Calculated properties

With r2SCAN meta-GGA, we obtain for a Ga atom (bonded to 4 O; to 5 O without the defect; 2.06 Å from the defect) at an O vacancy (charge 0; the missing O was bonded to 4 Ga; nearest metals Ga at 2.0 Å, Ga at 2.1 Å, Ga at 2.3 Å, Ga at 2.3 Å and Ga at 3.1 Å) in amorphous Ga2O3 (a-Ga2O3) (remark: not checked against measurements; a learned potential made the glass; with the core hole its sign may differ) a ΔEB(Ga 1s, initial state) with respect to the pristine-film Ga average of 0.08 eV and an initial-state ΔBE(Ga 1s) vs. the same atom without the defect of 0.47 eV.
With r2SCAN meta-GGA, we obtain for a Ga atom (bonded to 4 O; 2.64 Å from the defect) at an O vacancy holding two H (charge +2; as one H on metal and a hydroxyl; the missing O was bonded to 2 In and 2 Ga; nearest metals Ga at 1.7 Å, In at 2.3 Å, In at 2.4 Å, Ga at 2.6 Å and In at 3.5 Å) in amorphous In-Ga-Zn oxide (In:Ga:Zn = 3:2:1) (remark: not checked against measurements; a learned potential made the glass; without the cell's charged background, about 0.2 eV higher per unit of positive charge; with the core hole its sign may differ) a ΔEB(Ga 1s, initial state) with respect to the pristine-film Ga average of 0.71 eV and an initial-state ΔBE(Ga 1s) vs. the same atom without the defect of 0.59 eV.
With r2SCAN meta-GGA, we obtain for a Ga atom (bonded to 5 O; 2.52 Å from the defect) at an O vacancy (charge +2; the missing O was bonded to 2 Ga and 1 Zn; nearest metals Zn at 2.4 Å, Ga at 2.5 Å, Ga at 2.8 Å, Ga at 2.9 Å and Zn at 3.3 Å) in amorphous Ga-Zn oxide (Ga:Zn = 2:1) (remark: not checked against measurements; a learned potential made the glass; without the cell's charged background, about 0.2 eV higher per unit of positive charge; with the core hole its sign may differ) a ΔEB(Ga 1s, initial state) with respect to the pristine-film Ga average of 0.38 eV and an initial-state ΔBE(Ga 1s) vs. the same atom without the defect of 0.34 eV.
Calculations on a Ga atom (neighbours O at 1.91, 1.92, 1.95 and 1.96 Å; H at 1.66 Å; nearest metal Ga at 3.17 Å; 1.66 Å from the defect) at interstitial H (charge -1; as H on metal; nearest metals Ga at 1.7 Å, In at 1.9 Å, Zn at 2.8 Å, Zn at 2.9 Å and Zn at 3.2 Å) in amorphous multicomponent oxide with In, Ga and Zn cations in a mole ratio of 1:1:2 with r2SCAN meta-GGA (remark: not checked against measurements; a learned potential made the glass; usually not the lowest form at this charge; without the cell's charged background, about 0.2 eV higher per unit of positive charge; with the core hole its sign may differ) yield a ΔEB(Ga 1s, initial state) with respect to the pristine-film Ga average of 0.19 eV and an initial-state ΔBE(Ga 1s) vs. the same atom without the defect of -0.10 eV.